CTe2 in Pa-3, at 2 GPa
functional: r²SCAN+rVV10
enthalpy relative to the P42/mnm phase: -15.27 meV/atom

carbon disulfide in Cmce, 1.5 GPa
functional: rVV10
enthalpy relative to the P42/mnm phase: -23.18 meV/atom

carbon diselenide in Pbcn, 2 GPa
functional: DFT (PBEsol)
remark: doubtful: it includes the strain energy of another functional's geometry
enthalpy relative to the P42/mnm phase: -17.94 meV/atom